Simulation summary

When an O atom (bonded to 2 In, 1 Ga and 1 Zn at 1.80 to 2.23 Å) in amorphous In-Ga-Zn-O (In:Ga:Zn = 3:1:1) (quenched sample no. 7, free of defects) is calculated with LAK on r2SCAN geometries (remark: such values missed their lab check; a learned potential made the glass), the quadrupole coupling C_Q of ¹⁷O is -3.36 MHz.